DFT results

β-F3Y, Ca substituting for Y (Ca_Y)
functional: DFT-r2SCAN
distance from the Ca atom to its nearest neighbour, F (charge 0): 2.24 Å
displacement of the Ca atom from the lattice site (charge 0): 0.21 Å

rhombohedral FOY, Ca substituting for Y (Ca_Y)
functional: DFT-HSE06
distance from the Ca atom to its nearest neighbour, F (charge +2): 2.21 Å
displacement of the Ca atom from the lattice site (charge +2): 0.46 Å
distance from the Ca atom to its nearest neighbour, O (charge +1): 2.24 Å
displacement of the Ca atom from the lattice site (charge +1): 0.37 Å